Cr on La's site in hexagonal La2O3 (P-3m1) (net spin 5 μB at charge -2 and 4 μB at charge -3) was studied in HISS (remark: one charge is never the lowest (negative U); the spin is unsure; it has rearranged away from the named sites; the host also self-traps holes; such values missed their lab check), where its photoluminescence linewidth at 0 K for recombination of a valence-band hole with the defect in charge state -3 equals 0.39 eV.

Within DFT (r2SCAN), a pair made of a C interstitial and an interstitial H atom in 4H-SiC (spin state with total moment 1 μB for defect charge 0 and 0 μB for defect charge -1, metastable form of the defect at charge -1) (remark: such values missed their lab check) is found to have a photoluminescence linewidth at 0 K for recombination of a valence-band hole with the defect in charge state -1 of 0.40 eV.

F on O's site next to a vacancy of Zn in wurtzite ZnO (P63mc) (net spin 2 μB at charge +1 and 1 μB at charge 0) was studied in HISS (remark: such values missed their lab check), where its FWHM at 0 K of the luminescence from electron capture by a centre of charge +1 equals 0.48 eV.

Within DD-r2SCAN, a pair made of substitutional Ti on the Ga site and an O vacancy in β-Ga$_{2}$O$_{3}$ (#12) (mean bond lengths 2.00 Å to the 6 O neighbours of the Ga site and 1.87 Å to the 3 Ga neighbours of the O site, net magnetization 0 μB at charge +1 and 1 μB at charge 0) (remark: the pair isn't bound at some charges; the host also self-traps holes; such values missed their lab check) is found to have a photoluminescence linewidth at 0 K for recombination of a valence-band hole with the defect in charge state 0 of 0.54 eV.

Within hybrid DFT (HSE06), substitutional C on the O site in ordered Hf$_{0.5}$Zr$_{0.5}$O$_{2}$ (#7) (on the O sublattice with 2 Hf and 2 Zr neighbours, average bond length 2.19 Å, total magnetization 0 μB for q = +4 and 1 μB for q = +3, in a metastable structure at q = +4) (remark: it has rearranged away from the named sites; the host also self-traps holes; such values missed their lab check) is found to have a photoluminescence linewidth at 0 K for recombination of a valence-band hole with the defect in charge state +3 of 0.57 eV.

Within DD-r2SCAN, substitutional N on the O site in Cu$_{2}$O (#224) (total spin moment of 1 μB in the 0 charge state and 0 μB in the -1 charge state) (remark: such values missed their lab check) is found to have a FWHM at 0 K of the luminescence from electron capture by a centre of charge 0 of 0.12 eV and a photoluminescence linewidth at 0 K for recombination of a valence-band hole with the defect in charge state -1 of 0.12 eV.

Substitutional Pt on the Zr site in monoclinic ZrO$_{2}$ (#14) (spin state with total moment 1 μB for defect charge -1 and 0 μB for defect charge -2, metastable form of the defect at charge -1) was studied in HISS (remark: one charge is never the lowest (negative U); the host also self-traps holes; such values missed their lab check), where its photoluminescence linewidth at 0 K for recombination of a valence-band hole with the defect in charge state -2 equals 0.49 eV.

Within hybrid DFT (HSE06), a pair made of a substitutional Al dopant and an interstitial Fe atom in diamond cubic Si (total spin moment of 4 μB in the +1 charge state and 3 μB in the 0 charge state) (remark: such values missed their lab check) is found to have a FWHM at 0 K of the luminescence from electron capture by a centre of charge +1 of 0.10 eV.

Within DD-r2SCAN, C on Si's site next to C on Si's site in beta-Si3N4 (P63/m) (net spin 0 μB at charge 0 and 1 μB at charge -1, in a metastable form at charge 0) (remark: one charge is never the lowest (negative U); the pair isn't bound at some charges; such values missed their lab check) is found to have a FWHM at 0 K of the luminescence from electron capture by a centre of charge 0 of 0.66 eV and a photoluminescence linewidth at 0 K for recombination of a valence-band hole with the defect in charge state -1 of 0.74 eV.

Within hybrid DFT (HSE06), Cu on Sn's site in rutile SnO2 (P42/mnm) (net spin 2 μB at charge -1 and 1 μB at charge -2) (remark: such values missed their lab check) is found to have a photoluminescence linewidth at 0 K for recombination of a valence-band hole with the defect in charge state -2 of 0.50 eV.

Within DD-r2SCAN, a pair made of substitutional Ti on the Hf site and an interstitial H atom in m-HfO$_{2}$ (spin state with total moment 0 μB for defect charge -1 and 1 μB for defect charge -2, metastable form of the defect at charge -1) (remark: one charge is never the lowest (negative U); the pair isn't bound at some charges; the host also self-traps holes; such values missed their lab check) is found to have a photoluminescence linewidth at 0 K for recombination of a valence-band hole with the defect in charge state -2 of 0.56 eV.

Within DFT (r2SCAN), Ti on Al's site in wurtzite AlN (P63mc) (net spin 1 μB at charge 0 and 2 μB at charge -1) (remark: such values missed their lab check) is found to have a photoluminescence linewidth at 0 K for recombination of a valence-band hole with the defect in charge state -1 of 0.55 eV.

C on Ge's site next to N on Ge's site in diamond-cubic Ge (Fd-3m) (net spin 1 μB at charge -2 and 0 μB at charge -3) was studied in hybrid DFT (HSE06) (remark: it has rearranged away from the named sites; one charge is never the lowest (negative U); depends on the cell's size; such values missed their lab check), where its photoluminescence linewidth at 0 K for recombination of a valence-band hole with the defect in charge state -3 equals 0.05 eV.

Substitutional Cu on the Ga site in CuAu-I ordered In$_{0.5}$Ga$_{0.5}$As (total spin moment of 1 μB in the -1 charge state and 0 μB in the -2 charge state) was studied in hybrid DFT (HSE06) (remark: such values missed their lab check), where its photoluminescence linewidth at 0 K for recombination of a valence-band hole with the defect in charge state -2 equals 0.09 eV.

Within DFT (r2SCAN), substitutional Ni on the Al site in corundum (Al$_{2}$O$_{3}$) (total spin moment of 0 μB in the +1 charge state and 1 μB in the 0 charge state) (remark: such values missed their lab check) is found to have a FWHM at 0 K of the luminescence from electron capture by a centre of charge +1 of 0.73 eV.

Substitutional N on the O site in hafnon (HfSiO$_{4}$) (total spin moment of 1 μB in the 0 charge state and 0 μB in the -1 charge state) was studied in hybrid DFT (HSE06) (remark: such values missed their lab check), where its FWHM at 0 K of the luminescence from electron capture by a centre of charge 0 equals 0.57 eV and its photoluminescence linewidth at 0 K for recombination of a valence-band hole with the defect in charge state -1 equals 0.58 eV.

Within DFT (r2SCAN), substitutional Co on the Ti site in anatase TiO$_{2}$ (#141) (total spin moment of 2 μB in the +1 charge state and 1 μB in the 0 charge state) (remark: the same atoms are lower as another defect; such values missed their lab check) is found to have a FWHM at 0 K of the luminescence from electron capture by a centre of charge +1 of 0.51 eV.

A substitutional Nb dopant in C (#227) (total spin moment of 0 μB in the +1 charge state and 1 μB in the 0 charge state) was studied in hybrid DFT (HSE06) (remark: such values missed their lab check), where its FWHM at 0 K of the luminescence from electron capture by a centre of charge +1 equals 0.18 eV.

Within DFT (r2SCAN), substitutional Co on the Al site in rhombohedral perovskite LaAlO$_{3}$ (spin state with total moment 2 μB for defect charge 0 and 3 μB for defect charge -1, metastable form of the defect at charge 0) (remark: a lower electronic state was found; such values missed their lab check) is found to have a FWHM at 0 K of the luminescence from electron capture by a centre of charge 0 of 0.59 eV and a photoluminescence linewidth at 0 K for recombination of a valence-band hole with the defect in charge state -1 of 0.55 eV.

Fe on B's site in BN (F-43m) (net spin 0 μB at charge +1 and 1 μB at charge 0, in a metastable form at charge 0) was studied in DFT (r2SCAN) (remark: such values missed their lab check), where its FWHM at 0 K of the luminescence from electron capture by a centre of charge +1 equals 0.51 eV and its photoluminescence linewidth at 0 K for recombination of a valence-band hole with the defect in charge state 0 equals 0.52 eV.

A pair made of substitutional P on the N site and a N vacancy in hexagonal GaN (total spin moment of 1 μB in the 0 charge state and 0 μB in the -1 charge state) was studied in DFT (r2SCAN) (remark: such values missed their lab check), where its photoluminescence linewidth at 0 K for recombination of a valence-band hole with the defect in charge state -1 equals 0.38 eV.

Within HISS, substitutional Ni on the Mg site in B1 MgO (total spin moment of 0 μB in the +2 charge state and 1 μB in the +1 charge state) (remark: a lower electronic state was found; such values missed their lab check) is found to have a FWHM at 0 K of the luminescence from electron capture by a centre of charge +2 of 0.79 eV.

Within DFT (r2SCAN), a pair made of substitutional C on the Si site and substitutional F on the O site in quartz (SiO$_{2}$) (#154) (spin state with total moment 1 μB for defect charge 0 and 0 μB for defect charge -1, metastable form of the defect at charge -1) (remark: it has rearranged away from the named sites; such values missed their lab check) is found to have a photoluminescence linewidth at 0 K for recombination of a valence-band hole with the defect in charge state -1 of 0.81 eV.

Within hybrid DFT (HSE06), substitutional Ir on the Ge site in rutile GeO$_{2}$ (#136) (total spin moment of 1 μB in the 0 charge state and 0 μB in the -1 charge state) (remark: such values missed their lab check) is found to have a photoluminescence linewidth at 0 K for recombination of a valence-band hole with the defect in charge state -1 of 0.58 eV.